DFT results

With DFT-r2SCAN, we obtain for hexagonal Cu6Ni2Pd (P-6m2) a volume of 11.8 Å³ per atom.

With DFT-r2SCAN, we obtain for tetragonal Ge2Y3 (P4/mbm) a volume of 24.5 Å³ per atom.